Computed values

[DD-PBE0] interstitial O in amorphous In-Ga oxide (In:Ga = 1:2), Fermi level at the conduction band minimum, against ½O2 (remark: a learned potential made the glass; not checked against measurements, and a related check on crystals missed): formation energy standard deviation among defect sites, charge 0 = 0.29 eV, formation energy standard deviation among defect sites, charge -2 = 0.34 eV
[DD-PBE0] a-InGaZnO₄ (cooled at 3 K/ps) with interstitial F, EF = E_CBM, μ = ½E(F₂) (remark: a learned potential made the glass; not checked against measurements): formation energy standard deviation among defect sites, charge -1 = 0.21 eV